First-principles data

[DFT-r2SCAN] Mo (Im3̄m), freestanding 0.73-nm-thick (111)-oriented thin film, 8 atomic layers, with 5.8 Cl atoms/nm² adsorbed in an ordered layer on the top face, 300 K, current along [10-1], by projection on atomic spheres: proportion of the total ballistic conductance G_bal in atomic plane 6, counting from the top = 17.8 %, proportion of the total ballistic conductance G_bal in atomic plane 7, counting from the top = 17.3 %, proportion of the total ballistic conductance G_bal in atomic plane 8, counting from the top = 17.3 %
[DFT-r2SCAN] anatase (TiO₂), F_O-N_O complex, charge 0: Bader atomic charge at a single Ti site (distance to defect centre: 1.5 Å) = 2.25 e, Bader atomic charge at a single Ti site (distance to defect centre: 1.6 Å) = 2.26 e, mean Bader charge on 2 O atoms at 2.6 Å from the defect centre = -1.17 e, mean Bader charge on 2 O atoms at 2.7 Å from the defect centre = -1.16 e, Bader atomic charge at a single O site (distance to defect centre: 2.9 Å) = -1.17 e, Bader atomic charge at a single O site (distance to defect centre: 3.0 Å) = -1.15 e
[DFT-HSE06] V_O near the a-SiO₂/a-InGaZnO₄ interface, model 2, 2.3 Å into the amorphous InGaZnO4 from interface 1, total charge +2, reaction: H in the O vacancy + H on a nearby anion → the vacancy + H2 (remark: one path at one site in one model; an end point may not be fully relaxed; may include a change elsewhere in the stack; the path dips below its start; the reactants have a lower arrangement; no saddle lies above both ends; not checked against measurements): Ea,fwd = 1.13 eV
[DD-RSH-CAM] h-BN (P6₃/mmc), Fe_B: shortest Fe–N separation, defect charge +1 = 1.82 angstrom, off-centre displacement of the Fe atom at charge +1 = 1.06 angstrom, shortest Fe–N separation, defect charge 0 = 1.83 angstrom, off-centre displacement of the Fe atom at charge 0 = 1.02 angstrom, shortest Fe–N separation, defect charge -1 = 1.89 angstrom, off-centre displacement of the Fe atom at charge -1 = 1.15 angstrom
[RPBE//r2SCAN+rVV10] Ru(0001), with a quarter layer of O in hcp hollows (2×2), MoO2Cl2 adsorbed, 1.01 nm² cell (remark: not checked against measurements): energy of molecular adsorption, with negative values meaning bound = -0.09 eV
[PBEsol on HSE06 geometries] InGaZnO4 (P2/m), Al on Ga's site next to interstitial O, Ga and Zn ordered in rows, charge +1, spin 1/2, about Cs symmetry, nucleus: In with 6 O at 2.13 to 2.36 Å, 2.36 Å from the atom with the most spin: e²Qq/h of ¹¹⁵In = 197 MHz, spin-up minus spin-down electron count in the atom's Voronoi cell = -0.001 electrons
[r2SCAN-D4//ωB97X-D3(BJ)] the gas-phase dissociative electron attachment e⁻ + TiH2F2 → TiH2F⁻ + F (remark: not checked against measurements): 0 K thermochemical threshold energy = 5.23 eV
[DFT-HSE06] interstitial carbon near the 4H-SiC(11̄00)/SiO₂ interface, 3.9 Å into the 4H-SiC from interface 1, bonded to 1 C + 2 Si at charge +2, bonded to 1 C + 3 Si at charge -2 (remark: one site in one model; this method missed its lab check): isotropic C1̄3 hyperfine coupling of the atom with the most spin at charge state -1 = 70.7 MHz
[r2SCAN+rVV10] α-cristobalite SiO2(101) with 4.9 single silanols per nm², etch step (*NH)(*O)2SiF + H(g) → (*O)2SiHF + *NH• (H• breaking the Si-N back bond, from the Si side; NH in place of one of the site's O neighbours), 1.63 nm² cell (remark: this method missed its lab check on barriers; semilocal DFT tends to lower or remove radicals' barriers; the saddle may be that of another motion): E(TS) − E(adsorbed state) = 1.61 eV, transition-state energy relative to the separated reactants = 1.54 eV, effective barrier, defined as the largest rise from any state to a later state = 1.61 eV
[r2SCAN-D4//PBE0-D3(BJ)] gas-phase reaction Ga(iPr)3 + H2O → Ga(iPr)2(OH) + C3H8 (remark: not checked against measurements; the barrier from the reactants' complex may be much higher): single-step enthalpy of the transition state relative to separated reactants at 298 K = 18.6 kJ mol⁻¹
[B2GP-PLYP-D3(BJ)//ωB97X-D3(BJ)] the gas-phase ion-pair formation e⁻ + WCl5(OiPr) → WCl5⁻ + OiPr⁺ (rearranged) + e⁻ (remark: not checked against measurements): 0 K thermochemical threshold energy = 5.61 eV
[rev-vdW-DF2] Hf(OEt)4 adsorbed on TiN(111), with a full layer of O in the places of the next N, and H on one O in three, coverage 0.62 per nm², intact (remark: not checked against measurements; an idealized termination; counts from the monomer, though the vapour can be largely dimers; at best metastable, as a reacted form is lower in r2SCAN+rVV10): binding energy to the surface (negative if bound) = -2.34 eV